First-principles data

According to r2SCAN+rVV10, K5In4Br9 in I4/mmm has a bulk modulus B_0 of 19 GPa.

According to r²SCAN, Pa2ZrN3 in P-3m1, #164 has a bulk modulus B_0 of 237 GPa.

At the r²SCAN level, Mg22Ti6O27 in Cmmm, #65 shows a bulk modulus B_0 of 176 GPa.

According to r2SCAN+U+rVV10, Cs2Ni5Al2O6(AsO4)2 in P-1 has a bulk modulus B_0 of 80 GPa.

At the r²SCAN level, CaAlRhO4 in Pnma, #62 shows a bulk modulus B_0 of 201 GPa.

According to r2SCAN+rVV10, Ga2Ge2AsTe in R-3m, #166 has a bulk modulus B_0 of 43 GPa.

At the r²SCAN level, Ti2Pd4Zn in I4/mmm, #139 shows a bulk modulus B_0 of 172 GPa.

According to r²SCAN, La3CO2 in P-3m1, #164 has a bulk modulus B_0 of 104 GPa.

According to r2SCAN+rVV10, NaAl7Ge in P4/nmm, #129 has a bulk modulus B_0 of 67 GPa.

According to r²SCAN, Mg2InTaO6 in R3, #146 has a bulk modulus B_0 of 169 GPa.

According to r2SCAN+rVV10, KLa2PTe2 in P-3m1, #164 has a bulk modulus B_0 of 40 GPa.

According to r2SCAN+rVV10, In2SeS2 in R-3m, #166 has a bulk modulus B_0 of 40 GPa.

According to r²SCAN, sulvanite-type Cu3TaTe4 has a bulk modulus B_0 of 34 GPa.

According to r²SCAN, WFeSi in Pnma, #62 has a bulk modulus B_0 of 229 GPa.

At the r2SCAN+U level, CoO2 in I41/amd, #141 shows a bulk modulus B_0 of 117 GPa.

According to r2SCAN+rVV10, BiZn7O3F13 in P21/m, #11 has a bulk modulus B_0 of 121 GPa.

According to r²SCAN, LaCuSb2 in I4/mmm, #139 has a bulk modulus B_0 of 70 GPa.

According to r2SCAN+rVV10, AuSbF6 in P-1, #2 has a bulk modulus B_0 of 23 GPa.

According to r²SCAN, 6H-AlN in P63mc has a bulk modulus B_0 of 210 GPa. Experimentally, AlN (wurtzite, P63mc) has a bulk modulus of 220 GPa.

At the r2SCAN+rVV10 level, Ni2Pd4AgAu3 in Pmma, #51 shows a bulk modulus B_0 of 178 GPa.

According to r2SCAN+rVV10, SrCdGe in Pnma, #62 has a bulk modulus B_0 of 51 GPa.

According to r²SCAN, SrThCu2Ge2N2 in P4mm has a bulk modulus B_0 of 119 GPa.

According to r²SCAN, BiCu16Hg8Si7Te31I in Cm, #8 has a bulk modulus B_0 of 51 GPa.

According to r²SCAN, YRhGeO5 in Pbam, #55 has a bulk modulus B_0 of 182 GPa.